Calculations on IrRu₆B₃ (P6₃mc, hexagonal) with DFT-r2SCAN yield an atomic volume of 11.4 Å^3/atom.